Formula & Symmetry & Case & Functional & Remark & Result \\
\hline
W5Ag & Cmmm, No. 65 & (100) slab, 9.1 Å slab & DFT-HSE06 & - & density of states within about 0.2 eV of the Fermi energy 0.689 states/eV per atom \\
Sc2O & I41/amd, No. 141 & (101) slab, 11.9 Å slab & DFT-PBEsol & - & density of states within about 0.2 eV of the Fermi energy 0.965 states/eV per atom \\
Fe7Co2 & P-3m1, No. 164 & (0001) slab, 14.6 Å slab & DFT-r2SCAN & - & density of states within about 0.2 eV of the Fermi energy 0.511 states/eV per atom; spin polarisation near the Fermi level -50.12 %; largest single-site spin moment (m_max) 3.044 μB \\
RhPd5 & P4/mmm, No. 123 & - & DFT-PBEsol & - & density of states within about 0.2 eV of the Fermi energy 1.976 states/eV per atom \\
Zr4CuSe4S4 & F-43m, No. 216 & (001) slab, 10.4 Å slab & r²SCAN+SOC & - & density of states within about 0.2 eV of the Fermi energy 0.303 states/eV per atom \\
Sr2CaAu2 & P4/mbm, No. 127 & (101) slab, 11.8 Å slab & BLYP & - & density of states within about 0.2 eV of the Fermi energy 0.582 states/eV per atom \\
V2W7 & P-3m1, No. 164 & (10-10) slab, 7.6 Å slab & DFT-r2SCAN & - & density of states within about 0.2 eV of the Fermi energy 0.768 states/eV per atom \\
Sc4Pd2CuIn & R-3m, No. 166 & (10-10) slab, 4.1 Å slab & DFT-HSE06 & - & density of states within about 0.2 eV of the Fermi energy 0.720 states/eV per atom \\
BaRuIrAs2 & - & (100) slab, approximately 8 Å thick, with Rh on the outermost Ru sites & DFT-r2SCAN & - & density of states within about 0.2 eV of the Fermi energy 0.501 states/eV per atom \\
Ti3MoC3 & Cmcm & (001) surface, 4.3 Å film & BEEF-vdW & doubtful & density of states within about 0.2 eV of the Fermi energy 0.213 states/eV per atom \\
Rh2ZnGe & Fm-3m, No. 225 & (110) slab, 8.4 Å slab & HSE12s & - & density of states within about 0.2 eV of the Fermi energy 0.348 states/eV per atom \\
Mg8Rh2Au & C2/m & (001) surface, 18.5 Å film & BEEF-vdW & - & density of states within about 0.2 eV of the Fermi energy 0.435 states/eV per atom \\